Formula; Symmetry; Case; Functional; Result
In₄SSe₃; R3m; at 2 GPa; PET-MAD-S 1.6+D3(BJ) (machine-learned potential); lowest Γ-point phonon frequency excluding acoustic modes (imaginary reported as negative) 25.48 1/cm
Cd2Mg2SeTe3; P3m1; -; HISS+SOC; calculated smallest direct gap 2.057 eV
HfPtS₆Ti; P3m1; -; r²SCAN+rVV10+SOC; hole effective mass mh* harmonically averaged over directions 1.011 m_e
Hg₃MgS₂Se₂; R3̄m; -; PBEsol; E_f -0.40 eV/atom